Computed values

r2SCAN predicts that ThCoGe2 [Immm, #71] has an average volume per atom of 18.5 A^3/atom.

r2SCAN gives GeIr2O6 [Pmma, #51] a magnetization M of 0.00 Bohr magnetons per atom.

r2SCAN+rVV10 predicts that LiVMoO6 [P21/m, #11] has an average volume per atom of 11.5 A^3/atom.

HSE06 predicts that InAs3O9 [Pna21, #33] has a computed bandgap of 4.71 eV.